When tetragonal ordered Mg0.25Cd0.25Zn0.5Se (I-42m, tetragonal) is calculated with HSE06, the theoretical widest gap near the Fermi level is 2.349 eV and the theoretical gap between filled and empty levels is 2.349 eV.
We ran GLLB-SC on Se replacing Ge (Se_Ge) in tetragonal germanium dioxide (25% Se doping) and found that its theoretical widest gap near the Fermi level is 2.542 eV and its theoretical gap between filled and empty levels is 2.542 eV. Measurements on undoped GeO2 (rutile, P42/mnm) find a band gap of 4.6 eV.
We ran MS0 on a sheet of InNbO3 and found that its theoretical widest gap near the Fermi level is 2.655 eV and its theoretical gap between filled and empty levels is 2.655 eV.
We ran HISS on Cd substituting for Ag in AgCuAsO4 (I-4) (1 in 4) (remark: doubtful: the cell isn't fully relaxed) and found that its theoretical widest gap near the Fermi level is 2.536 eV, its theoretical gap between filled and empty levels is 0.049 eV, its net spin moment of the cell is 3 μB and its largest spin moment on one atom is 0.816 μB.
When tetragonal calcium chloride is calculated with PBE0, the theoretical widest gap near the Fermi level is 7.597 eV and the theoretical gap between filled and empty levels is 7.597 eV. Experimentally, CaCl2 (Pnnm) has a band gap of 10.5 eV (single crystal, XPS and quantum yield).
We ran HSE06 on N replacing As (N_As) (4-fold site) in rhombohedral AlAs2B4P3 (R3m, rhombohedral) (1-in-14 replacement) and found that its theoretical widest gap near the Fermi level is 0.728 eV and its theoretical gap between filled and empty levels is 0.728 eV.
We ran HSE06 on a neutral Te interstitial in Sn2BiSb3Te8 (Cm) (42-atom cell) and found that its theoretical widest gap near the Fermi level is 0.503 eV and its theoretical gap between filled and empty levels is 0.503 eV.
When a neutral N vacancy (V_N) (next to 1 Ga and 3 In) in hexagonal AlGaInN3 (P63mc, hexagonal) (calculated in a cell of 48 atoms) is calculated with HSE06, the theoretical widest gap near the Fermi level is 1.792 eV, the theoretical gap between filled and empty levels is 0.000 eV, the net spin moment of the cell is 1 μB and the largest spin moment on one atom is 0.106 μB.